Simulation summary

MVS gives α-Sr2CrO4 (space group I4/mmm) a net moment of 0.3 μB per atom.